According to r2SCAN meta-GGA, Ta5Al2Sn (Fmmm) has an electronic DOS at the Fermi energy of 0.65 per eV per atom.

At the r2SCAN meta-GGA level, Ti3SnCN (P-3m1, #164) shows an electronic DOS at the Fermi energy of 0.46 per eV per atom.

At the r²SCAN+rVV10 level, As10Te3 (R-3m, #166) shows an electronic DOS at the Fermi energy of 0.090 per eV per atom.

According to r2SCAN meta-GGA, La3Co2Ge3 (Cmcm, #63) has an electronic DOS at the Fermi energy of 0.42 per eV per atom.

At the r2SCAN meta-GGA level, Nb2Ru3In2 (R-3m) shows an electronic DOS at the Fermi energy of 0.39 per eV per atom.

According to r2SCAN meta-GGA, YPdPt2Ge2 (P-3m1, #164) has an electronic DOS at the Fermi energy of 0.37 per eV per atom.

According to r2SCAN meta-GGA, YSc4As5 (Immm, #71) has an electronic DOS at the Fermi energy of 0.10 per eV per atom.

According to r2SCAN meta-GGA, HfZrO (P21/c, #14) has an electronic DOS at the Fermi energy of 0.28 per eV per atom.

At the r2SCAN meta-GGA level, La2CuIn8 (P4/mmm, #123) shows an electronic DOS at the Fermi energy of 0.41 per eV per atom.

At the r2SCAN meta-GGA level, SrHfCu10 (Pmmm, #47) shows an electronic DOS at the Fermi energy of 0.46 per eV per atom.

At the r2SCAN meta-GGA level, Zr9Mo4B (P63/mmc) shows an electronic DOS at the Fermi energy of 0.71 per eV per atom.

At the r2SCAN meta-GGA level, Mn5Si3-type Y5Si3 shows an electronic DOS at the Fermi energy of 0.51 per eV per atom.

According to r2SCAN meta-GGA, Pd13Al5 (C2/m, #12) has an electronic DOS at the Fermi energy of 0.24 per eV per atom.

At the r2SCAN meta-GGA level, NpAgSb2 (P4/nmm, #129) shows an electronic DOS at the Fermi energy of 0.17 per eV per atom.

At the r2SCAN meta-GGA level, MgZn4Sn (F-43m, #216) shows an electronic DOS at the Fermi energy of 0.32 per eV per atom.

At the r2SCAN meta-GGA level, ZrTi2ZnN (P4/mmm) shows an electronic DOS at the Fermi energy of 0.47 per eV per atom.

According to r2SCAN meta-GGA, CuTaTe2 (P21/m, #11) has an electronic DOS at the Fermi energy of 0.31 per eV per atom.

According to r2SCAN meta-GGA, Ta3Mn8In (P3m1, #156) has an electronic DOS at the Fermi energy of 0.67 per eV per atom.

At the r2SCAN meta-GGA level, Mg4MnNb3N8 (R-3m, #166) shows an electronic DOS at the Fermi energy of 0.35 per eV per atom.

According to r2SCAN meta-GGA, CrPa8S17 (C2/m) has an electronic DOS at the Fermi energy of 0.47 per eV per atom.

According to r2SCAN meta-GGA, La5Sn3S (P63/mcm, #193) has an electronic DOS at the Fermi energy of 0.49 per eV per atom.

At the r2SCAN meta-GGA level, Nb2FePt (P4/mmm, #123) shows an electronic DOS at the Fermi energy of 0.66 per eV per atom.

According to r2SCAN meta-GGA, Y2Ga2GeSi (Amm2) has an electronic DOS at the Fermi energy of 0.29 per eV per atom.

At the r2SCAN meta-GGA level, Ca3Pt2As3 (Cmcm, #63) shows an electronic DOS at the Fermi energy of 0.24 per eV per atom.